## CuI2Br (P2_1/m)
rSCAN results
remark: doubtful: it includes the strain energy of another functional's geometry
E_form: -0.35 eV atom⁻¹

## beta-InSe, point defect Ir_In, 1/16 substitution
r2SCAN+D3(BJ) results
remark: doubtful
net magnetic moment of the simulation cell (spin only): 0.222 μB
maximum local spin moment: 0.130 μB

## Fe2GeSi (P4/mmm), Sb substituting for Si, 1 in 8
HSE06 results
remark: doubtful: it includes the strain energy of another functional's geometry
ΔE_sub: 3.38 eV

## Mg7Zn2Al2(010) (C2/m), 8.2 Å slab
HSE06 results
remark: doubtful
DOS within ~0.2 eV of E_F: 0.312 states/eV per atom

## Sr2TaNbO6 (P4/mmm), point defect Va_Ta (q = 0), 40-atom host supercell, chemical potentials taken from the elemental phases
PBEsol results
remark: doubtful
energy of formation: 1.81 eV

## SrAuZn11 (P-1), point defect Va_Zn (q = 0) (next to 1 Au, 1 Sr and 12 Zn), supercell of 26 atoms
SG4 results
DOS within ~0.4 eV of E_F: 0.339 states/eV per atom

## TiBi2, (101)-oriented slab, film thickness ~9 Å
HSE06 results
work function φ: 3.97 eV

## Y2GeAs(001) (Cmcm), 7.9 Å slab
r2SCAN results
DOS within ~0.2 eV of E_F: 0.431 states/eV per atom

## SrCuMnGe2 (I-4m2)
PET-OMat-S (machine-learned potential) results
remark: without LO-TO splitting
highest-frequency Γ mode without LO–TO splitting: 228 cm-1

## Ti4InN2S (P-6m2), Cd substituting for In, 1 in 4
HSE06 results
ΔE_sub: 0.21 eV

## MnCo2Se6 (C2/m), isolated sheet, 1 monolayer
LDA results
work function φ: 5.28 eV

## Sc2Sb, (101)-oriented slab, approx. thickness 7 Å, Cu instead of the outermost Sc
v2-sregTM results
DOS within ~0.2 eV of E_F: 0.384 states/eV per atom